[DFT-r2SCAN] Zn2GaAl [C2/m], -2.4% biaxial strain in the (001) plane (remark: doubtful): energy relative to the unstrained cell = 10.76 meV/atom
[SCAN+rVV10] Ti2Hf3Se7Te3 [P3m1]: density of states within about 0.4 eV of the Fermi level = 0.306 states/eV per atom
[DFT-HSE06] Pt3SSe3Te2 [Cm], (001) plane strained biaxially by -1%: calculated band gap = 0.0 eV
[DFT-r2SCAN] BiSnS [C2/m], at 6 GPa: density of states within about 0.2 eV of the Fermi level = 0.203 states/eV per atom
[DFT-PBEsol] hcp Cu: density of states within about 0.2 eV of the Fermi level = 0.321 states/eV per atom, mean Fermi velocity = 9.990 10⁵ m/s, shear modulus (Hill average) = 57.64 GPa, Young's modulus (Hill average) = 154.8 GPa, elastic constant C11 = 246.2 GPa, elastic constant C12 = 141.4 GPa [measured: Cu (fcc, Fm-3m): shear modulus 46 GPa; Cu (phase not stated): Young's modulus 120 GPa (173 K)]
[DFT-HSE06] BiSn2Cu4Sb [F222]: density of states within about 0.2 eV of the Fermi level = 0.374 states/eV per atom
[DFT-HSE06] LiNi2 [Pnma], on the lattice of MgNi2: density of states within about 0.4 eV of the Fermi level = 0.307 states/eV per atom, spin polarisation near the Fermi level = -24.50 %, largest spin moment on one atom = 0.828 μB
[DFT-r2SCAN] CdZnLa4As8 [I-42m], uniaxial strain ∥ [100]: +0.5%: lattice constant c = 21.39 Å, density = 6.389 g/cm³, mean distance to the nearest neighbour = 2.779 Å, shortest distance from La to its first shell of neighbours = 3.030 Å, longest distance from La to its first shell of neighbours = 3.470 Å, mean transverse strain = -0.134 %